hafnon (HfSiO4), Si_Hf–Si_Hf center, charge +2, spin 1, about C1 symmetry, nucleus: Si with 4 O at 1.60 to 1.68 Å, part of the defect, 3.99 Å from the atom with the most spin | DD-PBE0 on HSE06 geometries | net spin on the atom (in its Voronoi cell) 0.000 electrons
wurtzite BeO (P63mc), interstitial Zn, in the lowest form on its migration path | DFT-r2SCAN (remark: not checked against measurements) | lowest principal value of the elastic dipole (positive if it expands the crystal) (charge +2, Fermi level at the valence band top) 17.0 eV | middle principal value of the elastic dipole (positive if it expands the crystal) (charge +2, Fermi level at the valence band top) 18.9 eV | highest principal value of the elastic dipole (positive if it expands the crystal) (charge +2, Fermi level at the valence band top) 32.2 eV